Formula  Space group  Case  Method  Remark  Result  measured
tetragonal LiAuGa₂Te₄  No. 121  -  HSE06  -  calculated least direct gap 0.94 eV  -
rhombohedral Zr₇NbW(10-11)  No. 146  -  r2SCAN  -  surface energy 1.66 J/m2  -
La13Bi11O24Se12  Amm2  (201) surface  r2SCAN  -  surface energy 0.75 J/m2  -
orthorhombic Tm₂SnS₅(010)  No. 44  -  r2SCAN  may be polar  surface energy 1.17 J/m2  -
rhombohedral BeAl₃As₃Te  No. 160  start: r²SCAN  GW (G0W0 from r²SCAN)  -  calculated band gap 2.42 eV  -
rhombohedral InGaAsTe  No. 160  -  r2SCAN  -  net moment 0.00 μB/atom  -
triclinic TlBaLaSi₃O₉  No. 2  -  HSE06  -  calculated band gap 5.40 eV  -
Y4C3  I-43d  carriers: electrons  PBEsol, with the gap widened to HSE06's  -  electronic permittivity with the gap widened to HSE06's 14.3; static permittivity with the gap widened to HSE06's 159.0  -
β-sulfur(VI) oxide(100)  No. 14  -  r²SCAN+rVV10  -  ionization energy 9.71 eV  -
orthorhombic SrPtH₄  No. 71  -  r²SCAN+rVV10  -  energy of formation -0.61 eV/atom  -
monoclinic Mn₁₆Ge₃SbTe₈  No. 12  -  r2SCAN  -  largest atomic moment 4.07 μB; magnetisation 0.00 T; size of the spin polarisation at Fermi level 0.00 %; lead of parallel spins over the best other order -310 meV per magnetic atom  -
hexagonal Ti₂AsS  No. 187  -  r2SCAN  -  density 5.22 g/cm³; energy above competing phases 113 meV/atom; cohesive energy 5.04 eV/atom; states at Fermi level 0.94 per eV per atom  -
LiNbO3-type zinc tin trioxide  No. 161  -  HSE06  -  energy of formation -1.59 eV/atom  -
Lu2CrTh3O12  Cmmm  -  r2SCAN  -  shear modulus 58 GPa; Young's modulus 155 GPa  -
tetragonal Zn₁₄Ta₁₃S₁₅  No. 115  wavelength: 555, thickness: 200  r2SCAN  -  yellowness b* 1; chroma C* 3; share of sunlight that a flat surface absorbs 59 %; transmittance of daylight through a film 200 nm thick 0.00 %; width of the hyperbolic range of photon energy 0.00 eV; contrast of the reflectance between polarisations at 555 nm 5 points  -
tetragonal Ti₂O₂Te  No. 137  -  r²SCAN+U with the gap of HSE06, with independent particles  -  film's extinction coefficient k at 365 nm 0.62; film's refractive index n at 365 nm 2.53  -
orthorhombic Cs₂LiTaO₄  No. 70  -  r²SCANh  -  net moment 0.00 μB/atom  -
hexagonal Y₃O₂NS  No. 194  -  HSE06  -  energy of formation -2.83 eV/atom  -
monoclinic Li₅Sc₄NbRh₄CdSn₅  No. 8  -  r²SCANh  -  energy of formation -0.75 eV/atom  -
tetragonal MgBeSi₂As₄  No. 121  temperature: 300  Boltzmann equation in PET-MAD, on a structure that the potential relaxed and DFT didn't  -  mean lattice thermal conductivity at 300 K by the Boltzmann equation in a learned potential 43.99 W/(m K); lattice thermal conductivity in its best direction at 300 K by the Boltzmann equation in a learned potential 47.77 W/(m K); lattice thermal conductivity in its worst direction at 300 K by the Boltzmann equation in a learned potential 36.44 W/(m K); ratio of the best direction's lattice thermal conductivity to the worst's at 300 K by the Boltzmann equation in a learned potential 1.31; mean lattice thermal conductivity with one isotope of each element at 300 K by the Boltzmann equation in a learned potential 44.57 W/(m K); mean width of the phonons, as a share of their frequency, at 300 K by the Boltzmann equation in a learned potential 0.41 %  -
orthorhombic ZrNb₂C₃  No. 71  spin-orbit: if heavy  linear response in r²SCAN  -  electron-phonon coupling λ 0.75  -
tetragonal Rh₃ZnGa₂(102)  No. 123  -  r2SCAN  -  surface energy 1.91 J/m2  -
rhombohedral B₂OS₂  No. 160  -  HSE06  -  calculated least direct gap 5.30 eV  -
wurtzite mercury(II) sulfide  No. 186  -  r²SCAN+rVV10  -  bulk modulus 62 GPa  HgS (phase not stated): bulk modulus = 68.6 GPa